Simulation summary

formula; symmetry; case; theory; remark; result
gaseous Ga(allyl)2; -; name: bis(allyl)gallium; binary-encounter-Bethe (BEB) theory on Hartree-Fock orbitals with an ωB97M-V threshold; not checked against measurements; "maximum total EI cross section 18.3 Å²; electron kinetic energy at the ionisation cross-section peak (E_peak) 71 eV"
dried a-SiO2 with strained, exposed Si sites and 1.4 free OH/nm²; -; reaction O-H* + HfCl4 → O-HfCl3* + HCl, slab cell with a surface area of 1.45 nm²; HSE06-D3(BJ)//r2SCAN+rVV10; "r2SCAN+rVV10 missed its lab check on barriers; a lower path may exist; one patch of a glass that a learned potential made; the slab has a lower form"; "transition-state energy relative to the adsorbed state 0.94 eV; transition-state energy relative to the separated reactants -0.42 eV"
N diffusion into the Si-terminated C54-TiSi2(111) surface; -; axes a < b < c, 1.5 N atoms/nm², from its most stable site on the surface to that up to 2.15 Å deep; r2SCAN+rVV10 + harmonic transition-state theory on rescaled rev-vdW-DF2 geometries and vibrations; "not checked against measurements; the clean surface is partly reconstructed"; "decadic logarithm of the 200 °C rate coefficient in s⁻¹ -1.3; decadic logarithm of the 300 °C rate coefficient in s⁻¹ 1.2; decadic logarithm of the 400 °C rate coefficient in s⁻¹ 3.0"
clean (0001) face of Al2O3 in the alpha phase; -; "O atom (in C2F3O2; bonded to C, and to Al of the surface) of reacted CF3COOH (split into C2F3O2 (on Al) and H (on O)), 0.73 nm⁻² coverage"; r2SCAN on r2SCAN+rVV10 geometries; other products may be lower; "Bader charge on O in the ground state -1.33 e; final-state Bader charge of O, including the core-hole charge -0.75 e; change in adsorbate Bader electron population from the ground state to the core-hole state (overestimates electron transfer) 0.17"
vacant O site in amorphous In–Ga–Zn oxide (In:Ga:Zn = 1:2:1); -; 171-atom model no. 8, EF = E_CBM, chemical potential from ½O2; HSE06; "a learned potential made the glass; not checked against measurements; corrected for the glass's own relaxation"; E_f at the most stable site (q = +2) 2.79 eV
WF2Cl2 + F⁺ + 2e⁻ channel in the electron ionization of gas-phase WF3Cl2; -; -; ωB97M-V//ωB97X-D3(BJ); not checked against measurements; Eth (thermochemical, 0 K) 22.19 eV
NbC; No. 225; aluminum diffusion by exchange with a vacancy, substitutional on the C site, paired with V_C; HSE06 on r2SCAN geometries; "not checked against measurements; a hybrid on so coarse a k-mesh is unreliable in a metal; activation energies built on it missed their lab check"; migration energy for three-dimensional diffusion 1.86 eV
an isolated pair of neutral Sr and W atoms; -; lowest electronic state found, positive if the W end is positive; scalar-relativistic r2SCAN; -; "dipole moment at R = 1.4 Å -0.64 D; dipole moment at R = 1.5 Å -1.00 D; dipole moment at R = 1.6 Å -1.61 D; dipole moment at R = 1.8 Å -3.13 D; dipole moment at R = 2 Å -5.45 D; dipole moment at R = 2.2 Å -5.26 D"